formula	symmetry	case	method	atomic volume [Å³/atom]
TiAs	Fm-3m	(001) biaxial strain, ε = -4.5%	PET-OMat-S (machine-learned potential)	16.2